Simulation summary

* third intermediate in the aqueous cleavage of the Si-N bond of SiF3-NHSi(CH3)3 (a cluster model of SiCN) by acid hydrolysis with H3O⁺, 3 further explicit waters, etchant at 1 mol/L, associative path; at this point: adduct: ωB97M-V/SMD//B3LYP-D4 Wiberg bond index of the Si–N bond to the leaving group 0.48, partial charge on the central Si from IAO population analysis 2.01 e, IAO charge q(N) of the leaving atom -0.93 e, bond order (Wiberg) of the new Si–O linkage 0.69